Calculated properties

When a Zn atom (neighbours O at 1.92, 2.02, 2.02 and 2.10 Å; nearest metal Zn at 2.79 Å; 4.15 Å from the defect) at interstitial H (charge 0; as H on metal; nearest metals Zn at 1.7 Å, Ga at 2.4 Å, Zn at 2.5 Å, Ga at 2.8 Å and In at 3.0 Å) in amorphous InGaZnO4 (cooled at 270 K/ps) is calculated with r²SCAN (remark: a learned potential made the glass; the structure isn't a minimum in HSE06; the isotropic part lacks core polarization; this form is never the stable one in HSE06), the isotropic ⁶⁷Zn hyperfine coupling is -4.5 MHz, the principal ⁶⁷Zn hyperfine value (smallest in size) is -2.2 MHz, the principal ⁶⁷Zn hyperfine value (middle in size) is -5.2 MHz and the principal ⁶⁷Zn hyperfine value (largest in size) is -6.2 MHz.